DFT results

Calculations on pyridine adsorbed on chlorinated α-Al2O3(0001), with 5.1 terminal Cl and 5.1 bridging OH per nm² (coverage 0.73 per nm², reacted: C5H6N (with H from the surface, unbound)) with rev-vdW-DF2//r2SCAN+rVV10 (remark: not checked against measurements; other products may be lower) yield a reactive adsorption energy from the gas (negative if exothermic) of -1.73 eV.
Calculations on Si2H6 on wurtzite ZnO(0001) hydroxylated with 5.6 bridging OH per square nanometre (coverage 0.92 per nm², reacted: split into 2 × SiH3 (on O), 1 Si-Si bond opened) with r2SCAN+rVV10 (remark: not checked against measurements; electrons probably enter the slab's conduction band, so it's sensitive to the cell and method; the slab has an unscreened polarization field; other products may be lower) yield a reactive adsorption energy from the gas (negative if exothermic) of -1.74 eV.
Calculations on MoO2Cl2 adsorbed on TiN(111), with a full layer of F in the places of the next N (coverage 1.08 per nm², reacted: split into MoOFCl2 (with F from the surface, unbound) and O (on Ti), 1 Mo-O bond opened) with rev-vdW-DF2 (remark: not checked against measurements; an idealized termination; other products may be lower) yield a reactive adsorption energy from the gas (negative if exothermic) of -0.91 eV.
Calculations on WF6 on the clean TiO2-terminated tetragonal SrTiO3(001) surface (coverage 0.83 per nm², reacted: split into WOF5 (with O from the surface, on Ti) and F (on Sr and Ti), 1 W-F bond opened) with ωB97M-V//r2SCAN+rVV10 (remark: not checked against measurements; the real surface's reconstruction is left out; other products may be lower) yield a reactive adsorption energy from the gas (negative if exothermic) of -3.25 eV.
With RPBE-D3//r2SCAN+rVV10, we obtain for hexafluoroacetylacetone (enol) adsorbed on Si(110), with one H on each top Si atom (coverage 0.80 per nm², reacted: C5H3O2F6 (with H from the surface, on Si)) (remark: not checked against measurements; other products may be lower) a reactive adsorption energy from the gas (negative if exothermic) of -1.09 eV.
With HSE06-D3//r2SCAN+rVV10, we obtain for O3 adsorbed on bare monoclinic ZrO2(001) (coverage 0.93 per nm², reacted: split into O2 (on Zr) and O (on O and Zr), 1 O-O bond opened) (remark: the surface is metastable, as it has a lower form; other products may be lower) a reactive adsorption energy from the gas (negative if exothermic) of -2.28 eV.
Calculations on SiH3(NiPr2)/r-TiO2(110) (clean) (coverage 0.87 per nm², reacted: its Si on 1 O, rearranged, and in the adsorbate 1 Si-H bond opened and 1 N-H bond formed) with RPBE-D3//r2SCAN+rVV10 (remark: not checked against measurements; electrons probably enter the slab's conduction band, so it's sensitive to the cell and method; depends on the slab's thickness; other products may be lower) yield a reactive adsorption energy from the gas (negative if exothermic) of -2.14 eV.
Calculations on CF2/Ge(110):H, with each top-layer Ge bonded to a single H (coverage 0.74 per nm², reacted: CHF2 (with H from the surface, on Ge)) with ωB97M-V//r2SCAN+rVV10 (remark: not checked against measurements; other products may be lower) yield a reactive adsorption energy from the gas (negative if exothermic) of -2.45 eV.
With ωB97M-V//r2SCAN+rVV10, we obtain for SiMe3(NHSiMe3) adsorbed on bare monoclinic HfO2(001) (coverage 0.95 per nm², reacted: split into SiC3H10N (on Hf) and SiC3H9 (on O), 1 Si-N bond opened) (remark: not checked against measurements; the surface is metastable, as it has a lower form; other products may be lower) a reactive adsorption energy from the gas (negative if exothermic) of -3.24 eV.
Calculations on O2 adsorbed on GaN(10-10), with one F on each top Ga and one H on each top N (coverage 1.01 per nm², reacted: split into NOH (with NH from the surface, unbound) and O (on Ga), 1 O-O bond opened) with ωB97M-V//r2SCAN+rVV10 (remark: not checked against measurements; other products may be lower) yield a reactive adsorption energy from the gas (negative if exothermic) of -1.38 eV.